crystal; case; theory; remark; mean length of the stretching bonds [Å]; Cartesian force constant between the bond's two atoms (along the bond) [eV/Å²]; share of the named motion in the band [%]
OH-terminated α-cristobalite SiO₂(101) with 4.9 single Si-OH groups per nm²; "band of the Si-O stretch of O bonded to B and Si (mixed with the bend of OH bonded to Si; motion of the slab's own bonds; one mode per cell) at the reacting site after the step O-H* + BCl3 → O-BCl2* + HCl, in-plane cell area of 1.6 nm²"; r²SCAN+rVV10; the product may have lower forms; 1.639; 21.4; 29